* Ir_3 cluster on α-cristobalite SiO2(101) (2.4 OSiMe3/nm², 2.4 OH/nm²), not reacted with the substrate: r²SCAN+rVV10 (remark: this method missed its lab check; may include a change of the surface itself; an atom lies within the surface; rests on an intact structure that is metastable against reacting with the surface; the flat form isn't level) flat-lying to heaped or upright conversion energy 0.34 eV